We ran HSE06 hybrid DFT on a titanium substitutional on zirconium adjacent to an oxygen self-interstitial (Ti_Zr–O_i) in monoclinic zirconia [P2_1/c] (charge +1, spin 1/2, about C1 symmetry, nucleus: O with 1 O at 1.35 Å, 1 Ti at 2.11 Å and 2 Zr at 2.37 to 2.42 Å, 1.35 Å from the atom with the most spin) and found that its ¹⁷O Fermi contact term is -26.4 MHz, its axial component of the ¹⁷O hyperfine tensor, (A∥ − A_iso)/2 is -46.1 MHz, its ¹⁷O quadrupolar coupling constant C_Q is -14.8 MHz, its EFG asymmetry parameter η is 0.35, its net unpaired spin inside the atomic Voronoi polyhedron is 0.240 electrons and its site-projected net spin of s character (PAW sphere) is 0.004 electrons.

When fluorinated anatase TiO2(101), with 5.2 terminal F and 5.2 bridging F per nm², after adsorbing 5.2 HF per nm² (in-plane supercell area: 1.16 nm2) is calculated with RPBE//r2SCAN+rVV10 (remark: a rebuilt layer, which a real surface needn't reach), the shift of the vacuum level from the unmodified surface, relative to the potential deep in the slab is -0.37 eV.

When a Zn atom (bonded to 4 O; 2.81 Å from the defect) at interstitial H (charge -1; as H on metal; nearest metals Zn at 1.6 Å, In at 2.0 Å, Zn at 2.7 Å, Zn at 2.8 Å and Zn at 3.1 Å) in a-InGaZnO (In:Ga:Zn = 4:2:3) is calculated with r2SCAN meta-GGA (remark: not checked against measurements; a learned potential made the glass; usually not the lowest form at this charge; includes a lasting rearrangement of the glass; without the cell's charged background, about 0.2 eV higher per unit of positive charge; with the core hole its sign may differ), the ΔE_B(Zn 1s, initial state) with respect to the pristine-film Zn average is 0.26 eV and the Zn 1s binding energy shift in the initial-state approximation, relative to the same atom without the defect is -0.12 eV.

We ran one-shot HSE06 on r2SCAN+rVV10 orbitals and geometries on free-standing rs-AlN(100) (bulk space group Fm-3m, thickness of 8 cation layers) (2×2 slab, coverage of 2 H2O per 32 Å² on each face) (remark: not checked against measurements; it may have no barrier to the lower form; sensitive to the arrangement of H; only metastable; the k-mesh can miss a band edge) and found that its IP (average of both sides) is 2.06 eV, its EA (average of both surfaces) is 0.75 eV and its computed bandgap (counting any surface states) is 1.31 eV.

We ran r2SCAN+rVV10 on a surface Y atom (bonded to 5 O, and to S of the adsorbate; 1.5 Å below the adsorbate-free surface's top heavy atom) beside reacted EtSH (split into C2H5S (on Y) and H (on O)) on hydroxylated (111) surface of bixbyite-type Y2O3 with a bridging OH coverage of 3.1 nm⁻² (at a coverage of 0.52/nm²) (remark: other products may be lower) and found that its length of the shortest yttrium–oxygen bond is 2.25 Å, its maximum Y–O bond length is 2.35 Å and its distance from surface Y to the bonded S atom of the adsorbate is 2.90 Å.

When an O atom (bonded to 3 In and 1 Zn; 3.04 Å from the defect) at an O vacancy (charge +2; the missing O was bonded to 2 In and 1 Zn; nearest metals Zn at 1.9 Å, In at 1.9 Å, In at 2.3 Å, In at 3.1 Å and In at 3.2 Å) in a-InGaZnO (In:Ga:Zn = 4:1:1) is calculated with HSE06 on r2SCAN geometries (remark: such values missed their lab check; a learned potential made the glass; the sign means little, as η is near 1), the ¹⁷O quadrupolar coupling constant C_Q is -3.10 MHz.

We ran DFT (PBEsol) on non-polar orthorhombic (Pbcn) Hf0.75Zr0.25O2 with Ba on 3.12% of the cation sites and compensating vacancies on 1.56% of the O sites (stress-free, one quasi-random Hf23Zr8BaO63 cell) (remark: not checked against measurements) and found that its total energy difference with respect to the polar Pca2_1 polymorph is 76.1 meV per formula unit.

When Sn(CH3)4 + GeH2 → Sn(GeH2CH3)(CH3)3 (insertion, gas phase) is calculated with ωB97X-D3(BJ), the singlet TS entropy relative to isolated reactants (T = 298 K, p = 1 bar) is -156.4 J/(mol K) and the ΔZPVE from the separated reactants to the singlet TS is 10.5 kJ/mol.

When the second transition state in the aqueous cleavage of the Si-B bond of Si(OH)3-BH3⁻ (a cluster model of boron-doped silicon) by F⁻ (3 further explicit waters, etchant at 1 mol/L, dissociative path; at this point: 3 H transfers) is calculated with ωB97M-V/SMD//B3LYP-D4 (remark: continuum solvation is poor at so high a charge), the Si-B Wiberg bond order (bond to the leaving group) is 0.20, the net atomic charge of the silicon centre from intrinsic atomic orbitals is 1.88 e and the intrinsic atomic orbital (IAO) charge of the departing boron is -0.34 e.

We ran ωB97X-D3(BJ) on gaseous IrCp(CO)(NCMe)⁻ (doublet, anion of: (acetonitrile)(carbonyl)(cyclopentadienyl)iridium) and found that its length of the shortest bond between central Ir and ligand C is 1.799 Å, its maximum Ir–C distance (central atom to ligand) is 2.340 Å, its Ir–N separation is 2.888 Å, its ∠(C–Ir–Cp_cent) is 143 deg, its bond angle ∠(C–Ir–N) is 113 deg and its cyclopentadienyl–iridium–nitrogen angle is 104 deg.

We ran r2SCAN meta-GGA on a carbon substitutional on oxygen (C_O) in bixbyite indium oxide (remark: this charge state isn't settled) and found that its Bader charge on C for defect charge state q = +6 is 2.29 e.

When the gas-phase reaction Ni(CH2CHCH2)2 + CH3SH → Ni(CH2CHCH2)(CH3S) + CH3CHCH2 is calculated with PBE0-D3(BJ)//ωB97X-D3(BJ) (remark: the same calculation in ωB97M-V missed its lab check on transition metals' reaction enthalpies), the molar reaction enthalpy Δ_rH at T = 298 K is 10.7 kJ/mol.

When cleavage along the (111) plane of MgAl2O4 (magnesium aluminate) [Fd-3m] (spinel structure, Mg/Al-terminated cut between atomic layers 0.58 Å apart) is calculated with r2SCAN+rVV10 on r2SCAN geometries (remark: not checked against measurements), the peak cohesive stress in unrelaxed cleavage, approximated by the stress at r2SCAN's peak-stress opening is 50.2 GPa.

When the substitutionally Mn-doped Σ5 (210)[001] symmetric tilt GB in fcc Cu (GB coverage: 1 Mn/(0.14 nm²), loading: tension along the GB normal, T: 0 K, lateral lattice: fixed, bicrystal: 30 sites, min. width: 3.6 Å, GB spacing: 12 Å) is calculated with r2SCAN meta-GGA (remark: not checked against measurements; too small to tell from the scatter between runs), the relative change in theoretical tensile strength from the clean GB is -5.0 %.

We ran HSE06 on r2SCAN geometries on a Zn atom (bonded to 4 O; 3.62 Å from the defect) at an O vacancy holding two H (charge +2; as one H on metal and a hydroxyl; the missing O was bonded to 3 In and 1 Zn; nearest metals Zn at 1.8 Å, In at 2.2 Å, In at 2.3 Å, In at 2.8 Å and In at 3.0 Å) in amorphous In-Zn oxide (In:Zn = 1:1) (remark: such values missed their lab check; a learned potential made the glass) and found that its nuclear quadrupole coupling constant C_Q of ⁶⁷Zn is 38.7 MHz.

We ran r2SCAN with semicore states on an O atom (bonded to 1 In and 3 Zn at 1.93 to 2.15 Å) in a-InGaZnO (In:Ga:Zn = 3:1:1) (quenched structure 6, no defects) (remark: such values missed their lab check; a learned potential made the glass) and found that its ¹⁷O quadrupolar coupling constant C_Q is -1.51 MHz.